{"formula": "wurtzite GaN with 41.7% Sc on the cation sublattice, the Sc atoms occupying only every other basal plane", "case": "fully relaxed Ga28Sc20N48 supercell, single-domain", "xc": "DFT (PBEsol)", "remark": "not checked against measurements", "stiffness coefficient C11 [GPa]": 265, "stiffness coefficient C12 [GPa]": 123, "stiffness coefficient C13 [GPa]": 118, "stiffness coefficient C33 [GPa]": 220, "stiffness coefficient C44 [GPa]": 57}
{"formula": "La on Al's site in a stack of amorphous Al2O3 between TiN(001) electrodes with 5.2 more O per nm²", "case": "3.6 Å from the electrode's outer plane at interface 1, in the amorphous Al2O3, at a site bonded to 1 N + 5 O, 8.6×10¹³ per cm²", "xc": "hybrid DFT (HSE06)", "remark": "one site in one model; the defect moves or rebonds away from this site; includes a wider rearrangement of the stack; a hybrid's energy for a metal is a doubtful reference; not checked against measurements", "formation energy at the electrode's Fermi level (against double hcp La and fcc Al) [eV]": -2.20}